First-principles data

1. Mn-Au-Zn compound MnAu2Zn, (110) thin film, t ≈ 9 Å, outermost Au atoms replaced with Pt: GAM vacuum work function 4.46 eV
2. L21 MnCo2Sn, Pt on the Sn site, substituted fraction x = 1/8: MS-B86bl (remark: doubtful: it includes the strain energy of another functional's geometry) energy of substitution 0.52 eV
3. YNiCuSi2 (I-4m2), (100) surface, 7.9 Å film: r2SCAN meta-GGA theoretical band-gap energy 0.00 eV
4. monoclinic Pb4SSe2Te (C2/m), (001) surface plane, film thickness 21.3 Å: HSE06@PBE E_vac − E_VBM 5.34 eV
5. orthorhombic V3SiC (Cmcm): vdW-DF2 (remark: doubtful: it includes the strain energy of another functional's geometry) heat of formation -0.40 eV/atom
6. Cu3Au-type TiPt3, Au on the Ti site, x_Au = 25%: TM N(E) within ~0.4 eV of EF 0.595 states/eV per atom
7. hexagonal Zr-Au-In compound ZrAuIn (P63/mmc), (11-20) surface plane, film thickness 4.8 Å: r2SCAN meta-GGA specific surface energy 1.29 J/m²
8. Zr5NO2, (110) thin film, thickness: approx. 10 Å, indexing: ordered cell: DFT (PBEsol) vacuum work function 3.16 eV
9. WSi2 (Cmcm): TASK N(E) within ~0.4 eV of EF 0.294 states/eV per atom
10. orthorhombic Mo-Pd compound MoPd5 (Cmmm), (010) surface plane, film thickness 11.6 Å: MS-B86bl (remark: doubtful: it includes the strain energy of another functional's geometry) specific surface energy 1.45 J/m²
11. monoclinic bismuth telluride (BiTe2) (C2/m), P on the Te site (site 3 of 4), substituted fraction x = 1/24: r2SCAN+D3(BJ) cell parameter a 18.20 Å, unit-cell edge length b 4.390 Å, c 13.09 Å, mean nearest-neighbor distance dNN of the dopant site 2.493 Å, per-atom volume change ΔV/V0 -1.995 %
12. tetragonal lanthanum palladium gallium nitride (LaPdGaN) (P4/nmm), neutral vacancy on the La sublattice, supercell of 32 atoms: DFT (PBEsol) N(E) within ~0.4 eV of EF 0.323 states/eV per atom
13. Au5Ag2In3 (C2/c): MACE-MPA-0 (machine-learned potential) (remark: without LO-TO splitting) top zone-centre optical mode 139 cm⁻¹
14. tetragonal Nb-Mo compound Nb2Mo3 (P4/mmm), (110) surface plane, film thickness 4.5 Å: r2SCAN meta-GGA (remark: doubtful) N(E) within ~0.2 eV of EF 1.463 states/eV per atom
15. orthorhombic tin sulfide (SnS) (Amm2), P on the S site (4-fold site), substituted fraction x = 1/12: rVV10 N(E) within ~0.4 eV of EF 0.281 states/eV per atom
16. orthorhombic Sr2Pd4GeAs3 (C222), La on the Sr site, substituted fraction x = 1/6: DFT (PBEsol) energy of substitution -0.89 eV
17. Nb2GaC MAX phase, Mg on the Ga site, substituted fraction x = 1/8: N12 (remark: doubtful: it includes the strain energy of another functional's geometry) energy of substitution 1.25 eV
18. tetragonal Cr-Pd compound CrPd4 (I4/m): HSE06 hybrid DFT (remark: not the ground state) volume 15.1 Å³ per atom
19. tetragonal Ag-Cu compound Ag3Cu (P4/nmm), (100) surface plane, film thickness 4.3 Å: r2SCAN meta-GGA specific surface energy 1.20 J/m²
20. ZrPd8 (Immm): r2SCAN meta-GGA density 11.28 g cm⁻³, average nearest-neighbor distance 2.787 Å, mean bond length at the Zr site for 12-fold coordination 2.791 Å
21. rhombohedral lanthanum cobalt silicide (La2CoSi) (R3m), (11-20) surface plane, film thickness 10.1 Å: r2SCAN meta-GGA specific surface energy 0.97 J/m²
22. Zr4S5SeTe2 (Pm), N substituting for S (site 5 of 5), 1 in 15: HSE06+D3(BJ) N(E) within ~0.4 eV of EF 0.100 states/eV per atom
23. orthorhombic Mn-Co-Al compound Mn2Co3Al (Cmmm), (010) surface plane, film thickness 17.8 Å: r2SCAN meta-GGA N(E) within ~0.2 eV of EF 0.593 states/eV per atom, spin polarization near the Fermi level 35.11 %, largest local spin magnetic moment μ_spin 3.557 μ_B
24. tetragonal Zr-Pd-Zn compound Zr2PdZn2 (P4/mbm), (101) surface plane, film thickness 10.0 Å: OFR2 N(E) within ~0.2 eV of EF 0.831 states/eV per atom
25. CaTlInPbBr6 (R3): r2SCAN meta-GGA density 4.698 g cm⁻³, average nearest-neighbor distance 2.998 Å, cell parameter a 8.015 Å, c 19.93 Å, mean bond length at the In site for 6-fold coordination 3.338 Å, mean bond length at the Tl site for 6-fold coordination 3.377 Å
26. tetragonal Ru-Cu-Co-Al compound RuCuCo2Al4 (I4/mmm), neutral Cu-on-Ru antisite defect, supercell of 32 atoms: r2SCAN+SOC N(E) within ~0.4 eV of EF 0.365 states/eV per atom
27. LiTaCoGa (F-43m), (110) surface, 8.3 Å film: DFT (PBEsol) specific surface energy 2.25 J/m²
28. Pd2ZnIn (Fm-3m), (110) surface, 4.4 Å film: DFT-LDA N(E) within ~0.2 eV of EF 0.449 states/eV per atom
29. Zr-Pt-Zn-Al compound Zr3Pt3ZnAl2, (010) thin film, thickness ≈ 12 Å, indexed as {10-10} in the underlying hexagonal cell: HISS+SOC vacuum work function 4.05 eV
30. trigonal W2S2SeTe (P3m1), Po on the Te site (site 1 of 2), substituted fraction x = 1/8: HSE06 hybrid DFT theoretical occupied-unoccupied gap 0.000 eV
31. M-type GdTaO4 (C2/c), Zn substituting for Ta, 1 in 8: DFT (PBEsol) total spin moment ms of the cell 53 μ_B, largest local spin magnetic moment μ_spin 6.855 μ_B
32. triclinic Au3GeSb (P-1), (010) surface plane, film thickness 6.2 Å: HSE06 hybrid DFT theoretical band-gap energy 0.00 eV